DFT results

Nb2 Ta4 W3(109) in #139; r2SCAN; workfunction: 4.78 eV
Hf1 Ni1 Pb1(110) in #216, NM calculation; r2SCAN; workfunction: 4.24 eV
YAgSnSb in P4/nmm, (103) surface; r2SCAN; workfunction: 4.26 eV
Nb5Si2As in I4/mcm, (001) surface; r2SCAN; workfunction: 4.07 eV
V5GeSi2 in Fmmm, (115) surface; r2SCAN; workfunction: 4.14 eV
Rh2 Y2 Zn1(101) in #71; r2SCAN; workfunction: 3.06 eV
TiPt2Cu in I4/mmm, (112) surface; r2SCAN; workfunction: 4.83 eV
Ni1 Ti3 Zn2(202̄1) in #164; r²SCAN+rVV10; workfunction: 3.83 eV
Co12 Pt17(110) in #217; r2SCAN; workfunction: 5.22 eV
Ti2TcCo in Fm-3m, (331) surface; r2SCAN; workfunction: 4.16 eV
Cu1 Mg1 Zn1(001) in #74; r2SCAN; workfunction: 4.06 eV
MnP-type NiSi in Pnma, (012) surface, no spin; r2SCAN; workfunction: 4.68 eV; vs measured: NiSi (Pnma): work function = 4.82 eV
N3 Re1 Sr2(100) in #15; r2SCAN; workfunction: 2.59 eV
Ca2Pd3Cu in R-3m, (0001) surface; r2SCAN; workfunction: 2.81 eV
As1 Se1 Zr1(010) in #71; r2SCAN; workfunction: 5.02 eV
γ-La(100); r2SCAN; workfunction: 2.58 eV; vs measured: La (α, hexagonal, P63/mmc): work function = 3.5 eV
S2 Sc4 Te1(001) in #63; r2SCAN; workfunction: 3.36 eV
Hf4CN2 in C2/m, (20-1) surface; r2SCAN; workfunction: 3.69 eV
In6 Pd1 Sr2(213̄0) in #164; r2SCAN; workfunction: 3.37 eV
Hf1 W2(101) in #139; r2SCAN; workfunction: 4.11 eV
MnP-type RhSb(101); r2SCAN; workfunction: 4.84 eV
Cr1 O2(610) in #62; r²SCAN+U+rVV10; workfunction: 6.48 eV
Ni3Pd in I4/mmm, (213) surface; r2SCAN; workfunction: 4.57 eV
Ni1 P1 W1(202̄1) in #189, NM calculation; r2SCAN; workfunction: 4.51 eV
As3 Na1 Ni4(102) in #123, NM calculation; r2SCAN; workfunction: 4.24 eV
Os2 Sc1 Zr1(311) in #225; r2SCAN; workfunction: 3.44 eV
gamma-TiAl(100); r2SCAN; workfunction: 4.40 eV
BaAl5 in P6/mmm, (10-10) surface; PBEsol; workfunction: 2.85 eV
Ti11OsB24 in R-3m, (01-12) surface; r2SCAN; workfunction: 3.88 eV
V5Si4 in Pnma, (001) surface; r2SCAN; workfunction: 4.58 eV
C3 Cr2 Sm2(001) in #12; r2SCAN; workfunction: 2.32 eV
La3PtSn3 in C2/m, (20-1) surface; r2SCAN; workfunction: 2.51 eV